## TiTa₂C₂ (titanium tantalum carbide) (space group C2/c)
vdW-DF2 results
DOS within ~0.2 eV of E_F: 0.554 states/eV per atom

## Mn₂Ni₄Zn₃ intermetallic (space group C2/m), (001)-oriented surface, thickness t = 7.4 Å
DFT-PBEsol results
DOS within ~0.2 eV of E_F: 0.664 states/eV per atom
electron spin polarization in an energy window around E_F: -20.06 %
largest atomic spin magnetic moment: 3.099 Bohr magnetons

## V₂MoPd intermetallic (space group P4/mmm), (110)-oriented surface, thickness t = 8.7 Å
DFT-HSE06 results
DOS within ~0.2 eV of E_F: 0.531 states/eV per atom

## NbRh intermetallic (space group P4/mmm), (101)-oriented surface, thickness t = 6.8 Å
DFT-PBEsol results
DOS within ~0.2 eV of E_F: 1.184 states/eV per atom